We ran PBEsol on wurtzite Al0.67Sc0.33N doped with Si (6.25% of cation sites), charge-compensated by cation vacancies (2.08% of cation sites) (fully relaxed, one Al28Sc16Si3N48 SQS, uniform switching through the layered hexagonal (P6_3/mmc) structure) (remark: not checked against measurements) and found that its switching barrier is 77.7 meV per formula unit, its energy of the reversed state relative to the start, with the dopants left in place is -3.1 meV per formula unit and its spontaneous polarization (half the charge switched along c) is 110.5 μC/cm².
When wurtzite AlN with La on 8.33% of the cation sites, with the dopants filling adjacent basal planes in turn (stress-free, Al44La4N48 cell) is calculated with r²SCAN+rVV10, the mean Born effective charge of Al (perpendicular to c) is 2.58 e, the mean Born effective charge of Al (along c) is 2.74 e, the mean Born effective charge of La (perpendicular to c) is 3.93 e, the mean Born effective charge of La (along c) is 3.43 e, the mean Born effective charge of N (perpendicular to c) is -2.69 e and the mean Born effective charge of N (along c) is -2.80 e.
When an O atom (bonded to 2 In and 2 Zn; 3.93 Å from the defect) at interstitial H (charge -1; as a hydroxyl; nearest metals Ga at 2.2 Å, Zn at 2.2 Å, Ga at 2.5 Å, Zn at 2.6 Å and In at 3.1 Å) in a-In–Ga–Zn–O with cation ratio In:Ga:Zn = 4:2:3 is calculated with LAK on r²SCAN geometries (remark: such values missed their lab check; a learned potential made the glass; metals trap two of the electrons, and in HSE06 such forms are almost never as stable as charge +1; includes a lasting rearrangement of the glass), the quadrupole coupling C_Q of ¹⁷O is 2.64 MHz.
We ran ωB97M-V//ωB97X-D3(BJ) on the homogeneous gas reaction TaF5 + CH3 → TaF4 + CH3F (abstraction route) (remark: this method missed its lab check on activation energies; strong spin-orbit coupling is left out) and found that its activation enthalpy at 298 K (from separated reactants, doublet path) is 149.4 kJ/mol.
We ran PBEsol ΔSCF on HSE06 geometries on an O atom (bonded to 1 Si at 1.57 Å and 1 Hf at 1.94 Å with an angle of 162°; 2.8 Å from the defect's centre; 0.7 Å into the amorphous SiO2 from the interface) at an O vacancy (charge 0; 1.8 Å into the monoclinic HfO2 from the interface) in a stack of monoclinic HfO2(001) on amorphous SiO2 (remark: atoms' shifts narrowly missed their lab check; one small model of the interface; includes this model's interface dipole) and found that its core-level O 1s binding-energy shift (relative to the mean line inside the monoclinic HfO2 without the defect) is -0.11 eV, its initial-state part of the O 1s shift (relative to the mean line inside the monoclinic HfO2 without the defect) is -0.82 eV and its final-state (screening) part of the O 1s shift (relative to the mean line inside the monoclinic HfO2 without the defect) is 0.71 eV.
We ran r²SCAN+rVV10 on the reaction 1/2 H2(g) → H(surface) on MoS2 monolayer with an H adatom density of 5.7 nm⁻² (simulation cell with a 1.40 nm² cross-section parallel to the surface) (remark: not checked against measurements; this coverage is unstable against its neighbours, or a lower structure was missed) and found that its mean reaction energy (from zero up to this coverage) is 1.33 eV and its mean reaction energy (from 2.9 per nm² up to this coverage) is 1.16 eV.
When an O vacancy holding one H in amorphous In-Ga oxide (In:Ga = 1:5) (site-averaged) is calculated with DD-PBE0 + transition-state theory with r²SCAN prefactors (remark: a learned potential made the glass; not checked against measurements), the log10 of the lowest-barrier hop's rate per second (charge +1, H moves among the metals, at 100 °C) is -7.0, the log10 of the lowest-barrier hop's rate per second (charge +1, H moves among the metals, at 250 °C) is -1.2 and the log10 of the lowest-barrier hop's rate per second (charge +1, H moves among the metals, at 400 °C) is 2.0.
When NaCl-type Al0.67Sc0.33N with magnesium substituting for 6.25% of the cations and charge-balancing vacancies at 2.08% of the nitrogen positions (no applied stress, one SQS realization with cell contents Al29Sc16Mg3N47) is calculated with HSE06 on r²SCAN+rVV10 geometries (remark: this method missed its lab check), the calculated band gap (counting any defect levels) is 1.8 eV.
When the gas-phase reaction Ru(C2H5)Cp(CO)2 + Si(OH)(NH2)3 → Ru(OSi(NH2)3)(C2H5)(CO)2 + CpH (second reactant: a molecular model of a silanol on nitride; surface modeled: silicon nitride) is calculated with ωB97X-D3(BJ) (remark: the new group bends back onto the metal, which a surface may not allow), the reaction entropy at 298 K and 1 bar is -16.6 J/(mol K) and the zero-point contribution to the reaction enthalpy is 0.7 kJ/mol.
When Au incorporated on the Ga sublattice in zinc-blende GaAs is calculated with r²SCAN with HSE06 band edges (remark: spin-orbit coupling matters here, and is left out; a lower state may be missing; less sure for a partly filled d or f shell), the transition level above valence band (0/-1) is 0.46 eV and the transition level below conduction band (0/-1) is 0.89 eV. As measured, GaAs (F-43m) has a defect level above the valence band of 0.05 eV (for Au, acceptor, Hall effect) and a defect level above the valence band of 0.4 eV (for Au, acceptor, Hall effect).
We ran PBEsol ΔSCF on r²SCAN+rVV10 geometries on a Cl atom (in Cl3Hf; bonded to Hf, and to Mo of the surface) of reacted HfCl4 (split into Cl3Hf (on Mo and O) and Cl (on Mo)) on Mo(110)-(2×1) with 0.5 ML of O in threefold hollow sites (surface coverage 0.89 nm⁻²) (remark: its lab check passed, but had no case like this; other products may be lower) and found that its core-level Cl 2p3/2 binding energy (from the Fermi level, calibrated to one measured line) is 199.08 eV.
When gallium-doped wurtzite Al0.75Sc0.25N (16.7% of cation sites) (fully relaxed, one Al28Sc12Ga8N48 SQS, uniform switching through the layered hexagonal (P6_3/mmc) structure) is calculated with HSE06 on r²SCAN+rVV10 geometries (remark: not checked against measurements), the switching barrier is 166.2 meV per formula unit.
We ran PBE0-D3(BJ)/SMD//B3LYP-D4 with no outer waters on the aqueous-phase ligand substitution [Pb(H2O)6]²⁺ + C3H3N2⁻ → [Pb(C3H4N2)(OH)(H2O)2]⁺ + 3 H2O (ligand, in any protonation state: imidazole) (remark: the same calculation in ωB97M-V/SMD missed its lab check; the method's mean absolute error on like measurements is 8.8 log units) and found that its log10 of the binding constant at 25 °C is 15.4.
When Pt at an interstitial site in α-quartz SiO2 is calculated with r²SCAN with HSE06 band edges (remark: a lower state may be missing; spin-orbit coupling matters here, and is left out; less sure for a partly filled d or f shell; the host's gap may be too narrow), the transition level above valence band (+1/0) is 3.46 eV, the transition level below conduction band (+1/0) is 4.34 eV, the transition level above valence band (0/-2) is 6.16 eV and the transition level below conduction band (0/-2) is 1.64 eV.
We ran scalar-relativistic r²SCAN on a free pair of neutral niobium and rhenium atoms (lowest-lying state found, rV(r)/(Z_1Z_2) in atomic units) (remark: not checked against measurements; lacks spin-orbit coupling, which matters here) and found that its screening function (1.8 Å apart) is -0.000128 and its screening function (2 Å apart) is -0.000195.
We ran HSE06 on r²SCAN geometries (VASP) on Mg on Al's site at the intrinsic stacking fault on (111) in AlP (space group F-43m) (charge -1) (remark: not checked against measurements; uncertain by about 0.005 eV from the potential step across the fault) and found that its segregation energy (on the site nearest the fault plane, negative if bound, from the side of the polar fault on which the guest's energy is lower) is -0.011 eV and its segregation energy (on the lowest site near the fault, negative if bound, from the side of the polar fault on which the guest's energy is lower) is -0.021 eV.
When the gas-phase reaction AlH2Br → AlBr + H2 is calculated with rev-vdW-DF2//PBE0-D3(BJ) (remark: the same calculation in ωB97M-V missed its lab check on main-group barriers), the activation enthalpy at 298 K (one step) is 275.4 kJ/mol.
When the gas-phase dissociative ionization e⁻ + ZrCpMe3 → ZrCpMe2 + CH3⁺ + 2 e⁻ is calculated with ωB97M-V//ωB97X-D3(BJ) (remark: not checked against measurements), the thermochemical threshold energy at 0 K is 12.83 eV.
When an O atom (bonded to 1 In, 2 Ga and 1 Zn; to 2 Ga and 1 Zn without the defect; 3.97 Å from the defect) at interstitial H (charge -1; as a hydroxyl; nearest metals Ga at 2.3 Å, Zn at 2.5 Å, Zn at 2.6 Å, In at 3.0 Å and Zn at 3.1 Å) in a-InGaZnO4 (cooling rate 3 K/ps) is calculated with r2SCAN (remark: not checked against measurements; a learned potential made the glass; it may ionize in a larger cell; metals trap two of the electrons, and in HSE06 such forms are almost never as stable as charge +1; without the cell's charged background, about 0.2 eV higher per unit of positive charge; with the core hole its sign may differ), the initial-state O 1s binding-energy shift (relative to its element's mean in the defect-free film) is -0.05 eV and the initial-state O 1s binding-energy shift (relative to the same atom without the defect) is 0.25 eV.
When randomly distributed Ge_Si substitutional defects in NiSi (space group No. 62) (defect-to-lattice-site ratio 12.0:100, corresponding to 24% of the silicon positions) is calculated with PBEsol, the typical distance from Ge to the nearest Ge is 3.16 Å, the typical distance from Ge to the nearest Si is 2.71 Å, the typical distance from Ge to the nearest Ni is 2.32 Å, the typical distance from Si to the nearest Si is 2.67 Å, the typical distance from Si to the nearest Ni is 2.27 Å and the typical distance from Ni to the nearest Ni is 2.64 Å.
We ran r2SCAN on a defect pair of C incorporated on the O sublattice and H at an interstitial site in monoclinic HfO2 (space group No. 14) (at the O site with 4 Hf neighbors (average distance 2.20 Å), spin moment 1 μB in the 0 charge state and 0 μB in the -1 charge state, with the 0 charge state in a metastable structure) (remark: one charge is never the lowest (negative U); such values missed their lab check) and found that its emission width at 0 K (electron capture at charge 0) is 0.51 eV.
When a freestanding (010)-oriented ZrO2 thin film 6 cation layers thick, cut from the ferroelectric orthorhombic Pca2_1 phase (polar axis [001], F-substituted surfaces, 1 O per 27 Å² on each face exchanged for 2 F apiece) is calculated with HSE06 on r²SCAN+rVV10 geometries (remark: not checked against measurements), the surface energy (mean of both faces, relative to the crystal and free HF and H2O at 0 K) is 0.3 J/m2, the energy relative to the bulk monoclinic (P21/c) phase and free HF and H2O at 0 K is 144.6 meV per cation, the energy of the crystal that it was cut from relative to the bulk monoclinic (P21/c) phase is 62.7 meV per cation, the energy change from the bare film (per O replaced by 2 F, taking up HF and giving off H2O, negative if favorable) is -2.429 eV, the magnitude of the difference between its faces' vacuum levels is 0.00 eV and the change in ionisation energy from the bare film (from the bulk band edge, mean of both faces) is 1.29 eV.
We ran RPBE on rescaled PBEsol geometries on the [1-10] step on the (110) surface of AlNi (space group No. 221) (unreconstructed single-layer step, vicinal (5 5 -1) surface, terrace width 14.3 Å, most stable edge termination in PBEsol at mid-range chemical potentials, lowest-coordinated atom 7-fold Al, excess of 0.5 Al atoms per period relative to bulk plus terraces) (remark: the same calculation in r2SCAN+rVV10 missed its lab check) and found that its step formation energy per period (chemical potentials midway between the pure elements' limits) is 468 meV, its step formation energy per length (chemical potentials midway between the pure elements' limits) is 113.5 meV/Å, its step formation energy per period (Ni-rich, at pure Ni's chemical potential) is 790 meV and its step formation energy per period (Al-rich, at pure Al's chemical potential) is 146 meV.
We ran r2SCAN on H interstitial in an amorphous Ga-Zn mixed oxide (Ga:Zn = 5:1 by moles of metal) (average of all samples) (remark: a learned potential made the glass; not checked against measurements; the RPA puts such levels lower in energy) and found that its transition level below conduction band (+1/-1, between each charge's most stable site, counting only the hydride at -1) is -0.49 eV and its transition level below conduction band (+1/-1, between each charge's most stable site) is -0.40 eV.